Computed values

| Formula | Symmetry | Functional | Result |
|---|---|---|---|
| Fe3Co | P4/nmm | DFT-r2SCAN | Fe 3d electron count per atom (filled states) 6.7; occupied Fe 3d band center relative to the Fermi level -2.67 eV; Co 3d electron count per atom (filled states) 7.8; occupied Co 3d band center relative to the Fermi level -2.69 eV |
| V2O4F | Cc, #9 | r2SCAN+U shifted to the HSE06 gap | long-wavelength index of refraction 2.03; optical permittivity ε_opt 4.12; refractive index n (λ = 589 nm) 2.12; long-wavelength refractive-index anisotropy 0.208; Δn at 589 nm 0.229; Abbe number (ν_d) 13 |
| Co5Al | Cmmm | DFT-r2SCAN | formation energy from the elements -0.1 eV atom⁻¹ |
| KCaRhH6 | F-43m | DFT-r2SCAN | pressure coefficient of the band gap dE_g/dP 4.6 meV/GPa; theoretical bandgap volume deformation potential α_V -0.18 eV; theoretical direct-gap volume deformation potential a_V -0.44 eV; bulk modulus 39.2 GPa |
| Rb2Ca(CO3)2 | R-3m, #166 | DFT-HSE06 | theoretical min. direct gap 6.38 eV; theoretical fundamental gap including spin–orbit effects 6.38 eV |
| silver zinc fluoride (AgZn2F6) | C2/m, #12 | DFT-r2SCAN | Curie-Weiss temperature θ_CW -29 K |
| strontium manganese platinum oxide (SrMnPtO6) | P312, #149 | r2SCAN shifted to the HSE06 gap | real part of the refractive index at 589 nm with the electric field perpendicular to c 0.50; c-axis refractive index at 589 nm 2.30 |
| K2U3O8(TeO3)2 | P-1, #2 | DFT-r2SCAN | energy above the ground-state hull 0.0 meV atom⁻¹; atomization energy per atom 5.54 eV atom⁻¹; crystal density 5.89 g/cm³; E_form (SOC) -2.581 eV atom⁻¹ |
| yttrium bismuth oxide (YBi3O6) | R-3, #148 | DFT-r2SCAN | effective mass of holes in the a–b plane 2.5 m_e; hole effective mass along c 7.1 m_e |
| yttrium cobalt phosphide (YCo5P3) | Pnma, #62 | DFT-r2SCAN | formation energy from the elements -0.8 eV atom⁻¹ |
| manganese tantalum oxide (Mn3Ta2O8) | I4_1/a, #88 | r2SCAN+U shifted to the HSE06 gap | long-wavelength index of refraction 2.11; optical permittivity ε_opt 4.44; refractive index n (λ = 589 nm) 2.17; long-wavelength refractive-index anisotropy 0.014; Δn at 589 nm 0.014; Abbe number (ν_d) 24 |
| intermetallic Zr2Cu7 | C2/m, #12 | DFT-r2SCAN | V/N 14 Å³/atom |
| chromium tantalum telluride (CrTa2Te6) | P-1, #2 | r2SCAN+rVV10 | second-order elastic constant C44 23.8 GPa; second-order elastic constant C55 21.7 GPa; second-order elastic constant C66 19.3 GPa; second-order elastic constant C14 5.0 GPa; second-order elastic constant C15 -5.9 GPa; second-order elastic constant C16 -2.7 GPa |
| Y(OH)Se | P2_1/m, #11 | DFT-r2SCAN | second-order elastic constant C46 14.0 GPa |
| Ca2Ru2Si2C | C2/m, #12 | DFT-r2SCAN | bare Drude plasma energy 3.60 eV; minimum unscreened plasma energy over polarizations 2.05 eV; lowest plasmon excitation energy 16.28 eV; solar-weighted absorptance of an optically thick sample 52 %; luminous transmittance T_lum for a 10 nm thin film 31 %; width of the hyperbolic region 0.00 eV |
| FeSnF4 | P21/c | DFT-HSE06 | magnitude of the largest Fe magnetic moment within atomic spheres 3.44 Bohr magnetons |
| Rb2Ag2NpTe4 | C2/m | r2SCAN+rVV10 | density-of-states mass of conduction electrons 4.3 m_e; electron effective density of states (Nc) at 300 K 2.3e+20 cm⁻³; gap to the next-higher conduction band in the same spin channel 0.00 eV; effective mass of holes 0.99 m_e; hole density-of-states effective mass 2.7 m_e; effective density of states at the valence band edge at 300 K 1.1e+20 cm⁻³ |
| strontium rhodium palladium antimonide (SrRhPdSb2) | P4/nmm, #129 | DFT-r2SCAN | compression modulus 91 GPa |
| K2SnP2O7 | P2_1/c, #14 | DFT-r2SCAN | r2SCAN band gap without spin-orbit coupling 4.61 eV |
| iron rhodium selenide (FeRh2Se4) | Cm, #8 | DFT-r2SCAN | Fe–Se nearest-neighbor distance 2.42 Å; Rh–Se nearest-neighbor distance 2.45 Å |
| full-Heusler Ru2TiGa | - | DFT-r2SCAN | compression modulus 232 GPa |
| RhPdZn2 | P4/mmm | DFT-r2SCAN | compression modulus 180 GPa |
| TiNb6Rh2 | C2/m | DFT-r2SCAN | reflectance at 450 nm 58 %; reflectance at 550 nm 66 %; reflectance at 633 nm 69 %; reflectance at 650 nm 70 % |
| calcium manganese technetium nitride (Ca2MnTcN4) | Pmmn, #59 | DFT-r2SCAN | total magnetic moment per atom 0.0 Bohr magnetons per atom |
| CrGe2Br6 | C2/m, #12 | r2SCAN+U+rVV10 | effective density of states at the valence band edge at 300 K 1.6e+20 cm⁻³; splitting between the top valence band and the next same-spin band 0.71 eV; absolute energy difference between the majority- and minority-spin VBMs 1.12 eV |
| palladium gallium germanide (Pd6GaGe) | P4/mmm, #123 | DFT-r2SCAN | magnitude of C_Q(Ge) 0.547 MHz; highest nuclear quadrupole resonance frequency of germanium 0.091 MHz |
| strontium scandium rhodium oxide (Sr2ScRhO6) | Fm-3m, #225 | DFT-r2SCAN | interband ε_2 at 3 eV 0.48; interband ε_2 at 5 eV 4.0 |
| strontium calcium neptunium nitride (Sr3CaNp2N6) | C2/m, #12 | DFT-r2SCAN | energy above the ground-state hull 7 meV atom⁻¹; atomization energy per atom 5.06 eV atom⁻¹; crystal density 7.25 g/cm³; E_form (SOC) -1.336 eV atom⁻¹ |
| KScW2O8 | C2/c | DFT-r2SCAN | magnitude of C_Q(Sc) 21.0 MHz; highest nuclear quadrupole resonance frequency of scandium 4.42 MHz; electric field gradient V_zz at W 23.2 ×10²¹ V/m²; quadrupole asymmetry parameter for tungsten 0.71 |
| barium cadmium bromide (BaCd3Br8) | R-3m, #166 | r2SCAN+rVV10 | ab-plane effective electron mass 0.33 m_e; effective electron mass in the c direction 0.36 m_e |
| thallium silver lead fluoride (TlAgPbF6) | P4_2nm, #102 | DFT-r2SCAN | ab-plane effective electron mass 3.4 m_e; effective electron mass in the c direction 9.1 m_e |
| Ba5Al5Ge | P-6m2 | DFT-r2SCAN | electronic density of states at the Fermi level N(E_F) 0.31 per eV per atom |